Q: What does r2SCAN+U give for Cs2NaPuBr6 (Fm-3m)?
A: The minimum plutonium–bromine bond distance d_min is 2.86 Å, the minimum sodium–bromine bond distance d_min is 2.88 Å and the minimum cesium–bromine bond distance d_min is 4.06 Å.

Task: estimate the DFT-r2SCAN result for ZnHf3N2 (P63/mmc).
Answer: minimum hafnium–nitrogen bond distance d_min 2.24 Å and minimum zinc–hafnium bond distance d_min 2.87 Å

Q: What does r2SCAN+rVV10 give for Y4TeSe5 (C2/m)?
A: The minimum yttrium–selenium bond distance d_min is 2.74 Å and the minimum yttrium–tellurium bond distance d_min is 3.09 Å.

Q: What does DFT-r2SCAN give for Ba2BiCuO6 (I4/mmm)?
A: The minimum copper–oxygen bond distance d_min is 1.88 Å, the minimum bismuth–oxygen bond distance d_min is 2.03 Å and the minimum barium–oxygen bond distance d_min is 2.85 Å.

Q: What does DFT-r2SCAN give for Rb6RhF12 (P-1)?
A: The minimum rhodium–fluorine bond distance d_min is 1.90 Å, the nearest-neighbour spacing d(F–F) is 1.96 Å and the minimum rubidium–fluorine bond distance d_min is 2.58 Å.

Task: estimate the DFT-r2SCAN result for Nb3Fe5B2 (P4/mbm).
Answer: minimum iron–boron bond distance d_min 2.10 Å, minimum niobium–iron bond distance d_min 2.53 Å and minimum niobium–boron bond distance d_min 2.54 Å

Task: estimate the DFT-r2SCAN result for K3VO3S (P21/m).
Answer: minimum vanadium–oxygen bond distance d_min 1.69 Å, minimum vanadium–sulfur bond distance d_min 2.24 Å and minimum potassium–oxygen bond distance d_min 2.62 Å

Task: estimate the DFT-r2SCAN result for Sr3Ni3Ga8 (Immm).
Answer: minimum nickel–gallium bond distance d_min 2.40 Å, minimum strontium–nickel bond distance d_min 3.08 Å and minimum strontium–gallium bond distance d_min 3.14 Å

Task: estimate the DFT-r2SCAN result for NiPd4CuGa2 (P4/mmm).
Answer: minimum nickel–palladium bond distance d_min 2.60 Å, minimum palladium–gallium bond distance d_min 2.60 Å and minimum palladium–copper bond distance d_min 2.61 Å

Q: What does DFT-r2SCAN give for CaMg2Al9 (R-3m)?
A: The nearest-neighbour spacing d(Al–Al) is 2.69 Å, the minimum magnesium–aluminum bond distance d_min is 3.14 Å and the minimum calcium–aluminum bond distance d_min is 3.16 Å.

Task: estimate the r2SCAN+rVV10 result for Tl2PtBrCl5 (I4mm).
Answer: minimum platinum–chlorine bond distance d_min 2.33 Å, minimum platinum–bromine bond distance d_min 2.45 Å and minimum thallium–bromine bond distance d_min 3.45 Å

Task: estimate the DFT-r2SCAN result for ScPd8Sn2 (Immm).
Answer: minimum palladium–tin bond distance d_min 2.68 Å and minimum scandium–palladium bond distance d_min 2.75 Å

Task: estimate the r2SCAN+U result for Pb3CuGe5O14 (C2/c).
Answer: minimum germanium–oxygen bond distance d_min 1.72 Å, minimum copper–oxygen bond distance d_min 1.92 Å and minimum lead–oxygen bond distance d_min 2.27 Å

Task: estimate the DFT-r2SCAN result for CaY3Ni14 (R3m).
Answer: nearest-neighbour spacing d(Ni–Ni) 2.40 Å, minimum calcium–nickel bond distance d_min 2.81 Å and minimum yttrium–nickel bond distance d_min 2.83 Å

Q: What does DFT-r2SCAN give for Ag7In2Sn2 (C2/m)?
A: The nearest-neighbour spacing d(Ag–Ag) is 2.81 Å, the minimum silver–indium bond distance d_min is 2.82 Å and the minimum silver–tin bond distance d_min is 2.89 Å.

Task: estimate the DFT-r2SCAN result for Fe3Sn4 (C2/m).
Answer: nearest-neighbour spacing d(Fe–Fe) 2.57 Å and minimum iron–tin bond distance d_min 2.62 Å